Calculated properties

At the SG4 level, Ag₂HgGeTe₄ (I4̄, no. 82) ((001) plane strained biaxially by -0.75%) shows a lowest optical phonon at the zone centre (negative if imaginary) of 19.24 cm⁻¹.

According to SevenNet-0 (machine-learned potential), Pd₆In₃HfGa₂ (Cmmm, no. 65) has a formation energy of -0.60 eV per atom.

According to PET-OMat-S (machine-learned potential), NbP₂ (C2/m, no. 12) ((001) in-plane biaxial strain of +1%, no out-of-plane cell relaxation) has an energy relative to the unstrained cell of 3.345 meV/atom and a mean in-plane stress, positive in tension of 3.226 GPa.

According to HSE06, CdPbGeO₄ (Pmc2₁, no. 26) (remark: doubtful) has a calculated band gap of 0.34 eV.

At the PET-MAD-S 1.6 (machine-learned potential) level, Au₂Ag₂In₃Sn₅ (Fmm2, no. 42) shows a formation energy of -0.05 eV per atom.

At the MACE-MPA-0 (machine-learned potential) level, Au₄Cd₂Sn₃BiSb₂ (I4̄2m, no. 121) shows a lowest optical phonon at the zone centre (negative if imaginary) of 32.26 cm⁻¹.

According to r²SCAN, CdSnSe2 (P4/mmm) has a volume of 25.0 Å³ per atom.

According to PBEsol, CsYIn₂Cl₆ (R3, no. 146) has a bulk modulus of 14 GPa.

According to LDA+U, MgMnTeO₆ (P312, no. 149) (remark: not the ground state; without LO-TO splitting) has a highest zone-center phonon frequency of 692 cm⁻¹.

According to HSE06, MgTiAuZn (F4̄3m, no. 216) has a bulk modulus of 108 GPa.

At the PBEsol+DMFT level, Zn₂Co₂N (P4/mmm, no. 123) shows a largest lasting moment of a d shell in the paramagnet of 0.394 μB, a largest instantaneous moment of a d shell of 1.441 μB and a mass enhancement of the quasiparticles of 1.799.

At the RPA@r2SCAN level, AgBr₃ (R3̄m, no. 166) shows a formation energy of -0.29 eV per atom.